Calculated properties

DFT-r2SCAN predicts that a Ga atom (bonded to 4 O; 3.52 Å from the defect) at an O vacancy holding two H (charge +2; as one H on metal and a hydroxyl; the missing O was bonded to 1 In and 2 Ga; nearest metals Ga at 1.7 Å, In at 2.2 Å, Ga at 2.5 Å, Zn at 3.0 Å and Ga at 3.5 Å) in low-density non-crystalline InGaZnO₄ (mass density 5.53 g/cm³) (remark: not checked against measurements; a learned potential made the glass; without the cell's charged background, about 0.2 eV higher per unit of positive charge; with the core hole its sign may differ) has an initial-state Ga 1s core-level binding energy shift relative to the Ga average in the defect-free film of -0.23 eV and a Ga 1s BE shift (initial state only, same atom, defective minus pristine) of 0.07 eV.